DFT results

ordered Zr0.5Ti0.5H2 (space group C2/m, monoclinic) / PBE / DOS at E_F 0.304 states/eV per atom
BiSbSeTe2 (space group Imm2, orthorhombic) / rev-vdW-DF2 / computed VBM–CBM gap 0.00 eV
AlLa3O6 (space group P3m1, trigonal) / SevenNet-l3i5 (machine-learned potential) / mean atomic volume 14.9 Å^3/atom
HfSnS4 (space group P3m1), +1.5% shear strain between [1-100] and [11-20] / GLLB-SC (remark: doubtful) / CBM effective mass 0.59 mₑ
3C-aluminium nitride, +2% biaxial (111) strain at constant perpendicular cell length / WC / orientationally averaged effective hole mass (harmonic average) 0.623 mₑ
SnSi4Ge5 (space group I-4m2), +1.5% biaxial strain in the (001) plane / GFN1-xTB (tight binding) (remark: doubtful: the gap is so narrow that the bands may be inverted) / orientationally averaged effective hole mass (harmonic average) 0.138 mₑ
lonsdaleite (carbon), +0.8% (0001) biaxial strain / PBE / computed direct band gap 4.837 eV [experimental value: unstrained C (diamond, Fd-3m): smallest direct gap = 7.4 eV (single crystal, 300 K, type IIa, optical)]
H2SeO3 (space group P1, triclinic), under an applied pressure of 2 GPa / r2SCAN+D3(BJ) / mean atomic volume 9.8 Å^3/atom
Nb3AsP2 (space group Cm, monoclinic), Cm ordering, 50% unlike pairs / LDA (remark: doubtful: it includes the strain energy of another functional's geometry) / configurational energy relative to the ordered Cm structure containing 42% unlike pairs -1.094 meV per atom
copper thiochromite (space group Fd-3m, cubic), under an applied pressure of 5 GPa / PBE / near-Fermi-level density of states (DOS, window half-width ≈ 0.4 eV) 0.393 states/eV per atom / spin polarization near the Fermi level 81.59 % / largest on-site spin moment 2.657 Bohr magnetons
HfAsI (space group P3m1, trigonal), +2% (0001) biaxial strain / PBE+D3(BJ) / computed direct band gap 1.724 eV
cubic MoC (space group Fm-3m) / optB86b-vdW (remark: without LO-TO splitting) / top zone-centre optical mode 390 cm⁻¹